Antimony incorporated on the lead sublattice (Sb(Pb)) (next to 6 Mg and 6 Pb) in MgPb2 [P-6m2] (1 in 16) was studied in GGA-PBEsol (remark: doubtful), where its DOS within ~0.4 eV of E_F equals 0.440 states/eV per atom. Within r²SCAN, a neutral Ni-on-Co antisite in Co3NiFe8 [Pm-3m] (24-atom cell) is found to have a DOS within ~0.4 eV of E_F of 0.590 states/eV per atom, a spin polarisation near the Fermi level of -54.84 %, a total spin moment m_s of the cell of 56.79 μ_B and a maximum atom-resolved spin moment of 2.996 μ_B. WTi5C6 [C2/m] was studied in LDA, where its DOS within ~0.4 eV of E_F equals 0.277 states/eV per atom. Co3NiSi8 [I4/mmm] was studied in r²SCAN, where its DOS within ~0.4 eV of E_F equals 0.236 states/eV per atom. A neutral hydrogen interstitial (H(i)) in face-centered cubic palladium (27-atom cell) was studied in LDA (remark: doubtful), where its DOS within ~0.4 eV of E_F equals 1.543 states/eV per atom. Within LDA, NbWS4 [P-6m2] is found to have a DOS within ~0.4 eV of E_F of 0.362 states/eV per atom. Germanium incorporated on the gallium sublattice (Ge(Ga)) (site 2 of 3) in Y2CuGa8 [Cmmm] (1 in 24) was studied in GGA-PBE, where its DOS within ~0.4 eV of E_F equals 0.376 states/eV per atom. Zr3Ta3Al2C4 [P-3m1] was studied in r²SCAN, where its DOS within ~0.4 eV of E_F equals 0.293 states/eV per atom.